Simulation summary

Crystal & Case & Method & Remark & Result \\
\hline
IrH(CO)3* fragmentation step giving IrH(CO)2* + CO* on an Ir(111) slab & - & r2SCAN+rVV10//rev-vdW-DF2 & the same calculation in rev-vdW-DF2 missed its lab check & reaction barrier measured from the adsorbed reactant 0.03 eV \\
amorphous indium gallium zinc oxide with an atomic ratio of In:Ga:Zn = 5:1:6 & O atom (bonded to 2 In and 2 Zn; 3.14 Å from the defect) at an O vacancy (charge +2; the missing O was bonded to 2 In and 2 Zn; nearest metals Zn at 2.0 Å, Zn at 2.4 Å, In at 2.4 Å, In at 2.7 Å and Zn at 3.0 Å) & DFT (r2SCAN) & not checked against measurements; a learned potential made the glass; without the cell's charged background, about 0.2 eV higher per unit of positive charge; with the core hole its sign may differ & O 1s BE shift (initial state only) vs. mean O BE of the defect-free film 0.46 eV; defect-induced initial-state shift in the O 1s binding energy of the same atom 0.39 eV \\